Compound; Space group; System; Theory; Result
VRu2Zn; P4/mmm, #123; -; r2SCAN meta-GGA; "lattice constant a 2.991 Å; lattice constant c 5.949 Å"
HfAlC2; P4/mmm, #123; Sn replacing Al, 1 in 8; r2SCAN meta-GGA; "lattice constant a 3.211 Å; lattice constant c 4.503 Å; mean distance from the doped site to its 6 nearest neighbours 2.337 Å; change in volume per atom 1.770 %"